DFT results

When CaPbHf₂O₆ (space group I4̄2m) is calculated with PBE, the crystallographic density Dx is 8.546 g/cm3, the mean nearest-neighbour (NN) spacing is 2.182 Å, the cell length a is 5.720 Å, the cell length c is 8.315 Å and the mean nearest-neighbour (NN) distance of hafnium for a coordination number of 6 is 2.086 Å. When ordered Al₀.₇₅Ga₀.₂₅As (space group Cm) is calculated with LDA, the crystallographic density Dx is 4.180 g/cm3, the mean nearest-neighbour (NN) spacing is 2.437 Å, the cell length a is 14.78 Å, the unit cell dimension b is 3.976 Å, the cell length c is 6.880 Å and the lattice angle β of the conventional cell is 117.7 °. We ran PBE+D3(BJ) on WMoSTe₂Se (space group Pmn2₁) and found that its crystallographic density Dx is 8.341 g/cm3, its mean nearest-neighbour (NN) spacing is 2.548 Å, its cell length a is 3.353 Å, its unit cell dimension b is 13.33 Å, its cell length c is 5.755 Å and its mean nearest-neighbour (NN) distance of selenium for a coordination number of 3 is 2.525 Å. When KAuO₂ (space group P2₁/c) is calculated with PBEsol, the crystallographic density Dx is 6.972 g/cm3, the mean nearest-neighbour (NN) spacing is 2.149 Å, the cell length a is 5.769 Å, the unit cell dimension b is 4.030 Å, the cell length c is 5.560 Å and the lattice angle β of the conventional cell is 98.89 °. In experiments on KAuO2 (Pmmm), the density is 7.06 g/cm³ (X-ray powder diffraction).